DFT results

[transition-state theory on r2SCAN+rVV10] a-SiOCN containing 11 at.% H (Si40O40N18C10H14 cell), reaction Si-O + HF → Si-F + H-O of one molecule with one Si-O bond, at one 1.66 Å bond picked as typical, with the attacked Si bonded to 2 O, 1 N and 1 C, and the leaving O to 2 Si at an angle of 120° to the bond (remark: not checked against measurements; the glass is a bond-switching model; the attacked bond doesn't fully break; no tunnelling or back reaction): log₁₀(k0/s⁻¹) at 900 °C, with the zero-point term absorbed into the prefactor k0 = 12.6
[transition-state theory on r2SCAN+rVV10] hydrogenated amorphous silicon carbon nitride (SiCN:H) with 39 at.% H (model composition Si36N22C28H54), reaction Si-C + CH3OH → Si-OCH3 + H-C of one molecule with one Si-C bond, at one 1.89 Å bond picked for a low product, with the attacked Si bonded to 1 H, 1 N and 2 C, and the leaving C to 1 H and 3 Si at angles of 90°, 110° and 146° to the bond (remark: not checked against measurements; the glass is a bond-switching model; no tunnelling or back reaction): log₁₀(k0/s⁻¹) at 25 °C, with the zero-point term absorbed into the prefactor k0 = 14.0, log10 rate coefficient (s⁻¹, molecule already at the bond, 400 °C) = -0.4, log10 of the reaction rate per bond in s⁻¹ at 400 °C, in equilibrium with the gas at 1 bar = -3.2, log₁₀(k0/s⁻¹) at 400 °C, with the zero-point term absorbed into the prefactor k0 = 12.5, log10 rate coefficient (s⁻¹, molecule already at the bond, 900 °C) = 4.7, log10 of the reaction rate per bond in s⁻¹ at 900 °C, in equilibrium with the gas at 1 bar = 0.4
[transition-state theory on r2SCAN+rVV10] Si30C10O55H30 model of organosilicate glass (SiCOH) with a methyl-to-silicon ratio of 1:3, reaction Si-O + NH3 → Si-NH2 + H-O of one molecule with one Si-O bond, at one 1.6 Å bond picked as typical, with the attacked Si bonded to 4 O, and the leaving O to 2 Si at an angle of 153° to the bond (remark: not checked against measurements; the glass is a bond-switching model; rough, as the saddle's unstable mode wasn't resolved; no tunnelling or back reaction): log₁₀(k0/s⁻¹) at 900 °C, with the zero-point term absorbed into the prefactor k0 = 13.1
[transition-state theory on r2SCAN+rVV10] organosilicate glass (SiCOH) with CH3/Si = 2/3 (Si27C18O45H54 model), reaction Si-CH3 + H2S → Si-SH + CH4 of one molecule with one Si-CH3 bond, at one 1.83 Å bond picked as typical, with the attacked Si bonded to 3 O and 1 C, and the leaving C to 3 H and 1 Si at angles of 109°, 110° and 113° to the bond (remark: not checked against measurements; the glass is a bond-switching model; other bonds change too; no tunnelling or back reaction): log₁₀(k0/s⁻¹) at 900 °C, with the zero-point term absorbed into the prefactor k0 = 11.4
[transition-state theory on r2SCAN+rVV10] BPSG (Si28B6P4O75 model, Si:B:P = 14:3:2), reaction B-O + H2 → B-H + H-O of one molecule with one B-O bond, at one 1.35 Å bond picked as typical, with the attacked B bonded to 3 O, and the leaving O to 1 B and 1 Si at an angle of 142° to the bond (remark: not checked against measurements; the glass is a bond-switching model; no tunnelling or back reaction): log₁₀(k0/s⁻¹) at 900 °C, with the zero-point term absorbed into the prefactor k0 = 10.1
[transition-state theory on r2SCAN+rVV10] hydrogenated amorphous silicon carbide (SiC:H) with 42% H (modelled as Si40C44H60), reaction Si-C + H2 → Si-H + H-C of one molecule with one Si-C bond, at one 1.89 Å bond picked as typical, with the attacked Si bonded to 4 C, and the leaving C to 2 H and 2 Si at angles of 105°, 107° and 115° to the bond (remark: not checked against measurements; the glass is a bond-switching model; the highest of 2 saddles; no tunnelling or back reaction): log₁₀(k0/s⁻¹) at 900 °C, with the zero-point term absorbed into the prefactor k0 = 11.5
[transition-state theory on r2SCAN+rVV10] amorphous Si3N4, reaction Si-N + NH3 → Si-NH2 + H-N of one molecule with one Si-N bond, at one 1.74 Å bond picked as typical, with the attacked Si bonded to 4 N, and the leaving N to 3 Si at angles of 109° and 130° to the bond (remark: not checked against measurements; a learned potential made the glass; other bonds change too; includes the molecule's move from another atom, where it may react more easily; the attacked bond doesn't fully break; a higher saddle may lie on the way; no tunnelling or back reaction): log₁₀(k0/s⁻¹) at 25 °C, with the zero-point term absorbed into the prefactor k0 = 15.1, log10 rate coefficient (s⁻¹, molecule already at the bond, 400 °C) = 3.9, log₁₀(k0/s⁻¹) at 400 °C, with the zero-point term absorbed into the prefactor k0 = 14.1, log10 rate coefficient (s⁻¹, molecule already at the bond, 900 °C) = 8.0, log₁₀(k0/s⁻¹) at 900 °C, with the zero-point term absorbed into the prefactor k0 = 13.9
[transition-state theory on r2SCAN+rVV10] amorphous Si40O70 (SiOₓ, x = 1.75), reaction Si-O + NH3 → Si-NH2 + H-O of one molecule with one Si-O bond, at one 1.63 Å bond picked for a low transition state, with the attacked Si bonded to 4 O, and the leaving O to 2 Si at an angle of 137° to the bond (remark: not checked against measurements; the glass is a bond-switching model; no tunnelling or back reaction): log₁₀(k0/s⁻¹) at 25 °C, with the zero-point term absorbed into the prefactor k0 = 15.1, log10 rate coefficient (s⁻¹, molecule already at the bond, 400 °C) = 6.2, log10 of the reaction rate per bond in s⁻¹ at 400 °C, in equilibrium with the gas at 1 bar = 2.2, log₁₀(k0/s⁻¹) at 400 °C, with the zero-point term absorbed into the prefactor k0 = 13.8, log10 rate coefficient (s⁻¹, molecule already at the bond, 900 °C) = 9.1, log10 of the reaction rate per bond in s⁻¹ at 900 °C, in equilibrium with the gas at 1 bar = 3.7
[transition-state theory on r2SCAN+rVV10] hydrogenated amorphous silicon nitride (a-SiN:H, 20 at.% H, Si44N62H26 supercell), reaction Si-H + NH3 → Si-NH2 + H2 of one molecule with one Si-H bond, at one 1.46 Å bond picked as typical, with the attacked Si bonded to 1 H and 3 N, and the leaving H to 1 Si (remark: not checked against measurements; the glass is a bond-switching model; no tunnelling or back reaction): log₁₀(k0/s⁻¹) at 25 °C, with the zero-point term absorbed into the prefactor k0 = 13.9, log10 rate coefficient (s⁻¹, molecule already at the bond, 400 °C) = -7.4, log10 of the reaction rate per bond in s⁻¹ at 400 °C, in equilibrium with the gas at 1 bar = -8.6, log₁₀(k0/s⁻¹) at 400 °C, with the zero-point term absorbed into the prefactor k0 = 12.4, log10 rate coefficient (s⁻¹, molecule already at the bond, 900 °C) = 0.6, log10 of the reaction rate per bond in s⁻¹ at 900 °C, in equilibrium with the gas at 1 bar = -2.6
[transition-state theory on r2SCAN+rVV10] hybrid organosilica glass (SiCOH) with CH2 substituted for one in four bridging oxygens (simulation cell Si32C16O48H32), reaction Si-C + H2O → Si-OH + H-C of one molecule with one Si-C bond, at one 1.87 Å bond picked as typical, with the attacked Si bonded to 2 O and 2 C, and the leaving C to 2 H and 2 Si at angles of 108°, 108° and 120° to the bond (remark: not checked against measurements; the glass is a bond-switching model; no tunnelling or back reaction): log₁₀(k0/s⁻¹) at 25 °C, with the zero-point term absorbed into the prefactor k0 = 13.5, log10 rate coefficient (s⁻¹, molecule already at the bond, 400 °C) = -4.5, log10 of the reaction rate per bond in s⁻¹ at 400 °C, in equilibrium with the gas at 1 bar = -8.3, log₁₀(k0/s⁻¹) at 400 °C, with the zero-point term absorbed into the prefactor k0 = 12.3, log10 rate coefficient (s⁻¹, molecule already at the bond, 900 °C) = 2.3, log10 of the reaction rate per bond in s⁻¹ at 900 °C, in equilibrium with the gas at 1 bar = -2.4
[transition-state theory on r2SCAN+rVV10] Si52N56H16 supercell representing Si-rich amorphous SiN:H with 13 at% H, reaction Si-Si + HF → Si-F + H-Si of one molecule with one Si-Si bond, at one 2.33 Å bond picked as typical, with the attacked Si bonded to 3 N and 1 Si, and the leaving Si to 2 N and 2 Si at angles of 102°, 111° and 134° to the bond (remark: not checked against measurements; the glass is a bond-switching model; other bonds change too; no tunnelling or back reaction): log₁₀(k0/s⁻¹) at 900 °C, with the zero-point term absorbed into the prefactor k0 = 13.0
[transition-state theory on r2SCAN+rVV10] a-Si:H with C_H = 10 at.% (simulation cell: H12Si108), reaction Si-Si + HF → Si-F + H-Si of one molecule with one Si-Si bond, at one 2.43 Å bond picked for a low product, with the attacked Si bonded to 4 Si, and the leaving Si to 4 Si at angles of 62°, 91° and 119° to the bond (remark: not checked against measurements; a learned potential made the glass; other bonds change too; the highest of 2 saddles; no tunnelling or back reaction): log₁₀(k0/s⁻¹) at 25 °C, with the zero-point term absorbed into the prefactor k0 = 14.1, log10 rate coefficient (s⁻¹, molecule already at the bond, 400 °C) = 11.1, log₁₀(k0/s⁻¹) at 400 °C, with the zero-point term absorbed into the prefactor k0 = 13.2, log10 rate coefficient (s⁻¹, molecule already at the bond, 900 °C) = 11.8, log₁₀(k0/s⁻¹) at 900 °C, with the zero-point term absorbed into the prefactor k0 = 13.0
[transition-state theory on r2SCAN+rVV10] non-crystalline Ta2O5, reaction Ta-O + H2 → Ta-H + H-O of one molecule with one Ta-O bond, at one 1.98 Å bond picked for a low transition state and for a low product, with the attacked Ta bonded to 5 O, and the leaving O to 2 Ta at an angle of 105° to the bond (remark: not checked against measurements; a learned potential made the glass; other bonds change too; reducing the cations instead may be far more favourable; the attacked bond doesn't fully break; no tunnelling or back reaction): log₁₀(k0/s⁻¹) at 25 °C, with the zero-point term absorbed into the prefactor k0 = 13.4, log₁₀(k0/s⁻¹) at 400 °C, with the zero-point term absorbed into the prefactor k0 = 12.7, log₁₀(k0/s⁻¹) at 900 °C, with the zero-point term absorbed into the prefactor k0 = 12.4
[transition-state theory on r2SCAN+rVV10] Si32P4O74 model of phosphosilicate glass with one phosphorus atom per eight silicon atoms, reaction P-O + HCl → P-Cl + H-O of one molecule with one P-O bond, at one 1.57 Å bond picked as typical, with the attacked P bonded to 4 O, and the leaving O to 1 P and 1 Si at an angle of 122° to the bond (remark: not checked against measurements; the glass is a bond-switching model; no tunnelling or back reaction): log₁₀(k0/s⁻¹) at 25 °C, with the zero-point term absorbed into the prefactor k0 = 11.2, log10 rate coefficient (s⁻¹, molecule already at the bond, 400 °C) = -8.1, log10 of the reaction rate per bond in s⁻¹ at 400 °C, in equilibrium with the gas at 1 bar = -11.4, log₁₀(k0/s⁻¹) at 400 °C, with the zero-point term absorbed into the prefactor k0 = 11.5, log10 rate coefficient (s⁻¹, molecule already at the bond, 900 °C) = 0.4, log10 of the reaction rate per bond in s⁻¹ at 900 °C, in equilibrium with the gas at 1 bar = -4.2
[transition-state theory on r2SCAN+rVV10] fluorine-doped silicate glass (SiOF) with 7 at% F (Si36F8O68 supercell), reaction Si-F + HF → Si-F + HF of one molecule with one Si-F bond, at one 1.58 Å bond picked for a low transition state, with the attacked Si bonded to F at 1.58, O at 1.60, O at 1.61 and O at 1.61 Å, and the leaving F to Si at 1.58 Å, the 2nd of 2 such (remark: not checked against measurements; the glass is a bond-switching model; no tunnelling or back reaction): log₁₀(k0/s⁻¹) at 900 °C, with the zero-point term absorbed into the prefactor k0 = 11.9
[transition-state theory on r2SCAN+rVV10] non-crystalline Hf2Si2O5N2, reaction Si-O + H2O → Si-OH + H-O of one molecule with one Si-O bond, at one 1.7 Å bond picked as typical, with the attacked Si bonded to 3 O and 1 N, and the leaving O to 2 Si and 1 Hf at angles of 121° and 127° to the bond (remark: not checked against measurements; a learned potential made the glass; other bonds change too; includes the molecule's move from another atom, where it may react more easily; no tunnelling or back reaction): log₁₀(k0/s⁻¹) at 25 °C, with the zero-point term absorbed into the prefactor k0 = 14.5, log₁₀(k0/s⁻¹) at 400 °C, with the zero-point term absorbed into the prefactor k0 = 13.7, log₁₀(k0/s⁻¹) at 900 °C, with the zero-point term absorbed into the prefactor k0 = 13.4
[transition-state theory on r2SCAN+rVV10] OSG (SiCOH) with one methyl group per Si atom (modeled as Si22C22O33H66), reaction Si-O + HF → Si-F + H-O of one molecule with one Si-O bond, at one 1.64 Å bond picked for a low transition state, with the attacked Si bonded to 2 O and 2 C, and the leaving O to 2 Si at an angle of 137° to the bond (remark: not checked against measurements; the glass is a bond-switching model; the highest of 2 saddles; no tunnelling or back reaction): log₁₀(k0/s⁻¹) at 900 °C, with the zero-point term absorbed into the prefactor k0 = 12.2
[transition-state theory on r2SCAN+rVV10] SiO2 glass of ordinary density modelled by the bond-switching method, reaction Si-O + NH3 → Si-NH2 + H-O of one molecule with one Si-O bond, at one 1.61 Å bond picked as typical, with the attacked Si bonded to 4 O, and the leaving O to 2 Si at an angle of 132° to the bond (remark: not checked against measurements; the glass is a bond-switching model; the attacked bond doesn't fully break; no tunnelling or back reaction): log₁₀(k0/s⁻¹) at 25 °C, with the zero-point term absorbed into the prefactor k0 = 11.8, log10 rate coefficient (s⁻¹, molecule already at the bond, 400 °C) = -4.2, log10 of the reaction rate per bond in s⁻¹ at 400 °C, in equilibrium with the gas at 1 bar = -8.7, log₁₀(k0/s⁻¹) at 400 °C, with the zero-point term absorbed into the prefactor k0 = 11.1, log10 rate coefficient (s⁻¹, molecule already at the bond, 900 °C) = 2.1, log10 of the reaction rate per bond in s⁻¹ at 900 °C, in equilibrium with the gas at 1 bar = -2.8